Calculated properties

crystal & space group & system & theory & result \\
\hline
Rh$_{4}$Ni$_{3}$PtGe$_{4}$ & P-43m & - & PBEsol & DOS within ~0.4 eV of E$_{F}$ 0.461 states/eV per atom; G$_{Hill}$ 58.76 GPa; aggregate Young's modulus Y (VRH) 160.1 GPa; highest zone-center phonon frequency of the computed cell 299.5 cm^-1; RhPtGe–RhNiGe mixing energy (F-43m endmembers as reference) 10.62 meV/atom; polycrystalline Poisson's ratio ν (Hill average) 0.362 \\
BaMn2As2O & P4/mmm & - & MGGAC & DOS within ~0.4 eV of E$_{F}$ 0.365 states/eV per atom; largest local magnetic moment (spin contribution) 3.891 Bohr magnetons \\
Fe$_{4}$Co$_{5}$Ni$_{7}$ & P2/m & point defect Fe$_{Ni}^{0}$ (site 4 of 4), supercell size: 32 atoms & r2SCAN+rVV10 & DOS within ~0.4 eV of E$_{F}$ 0.671 states/eV per atom; DOS spin polarization near E$_{F}$ -61.04 %; total spin moment m$_{s}$ of the cell 52.71 Bohr magnetons; largest local magnetic moment (spin contribution) 3.053 Bohr magnetons \\
Sc$_{4}$PtZn$_{2}$Ga & R-3m & point defect Zn$_{Sc}^{0}$ (8-fold site), supercell size: 32 atoms & HSE06 & DOS within ~0.4 eV of E$_{F}$ 0.396 states/eV per atom \\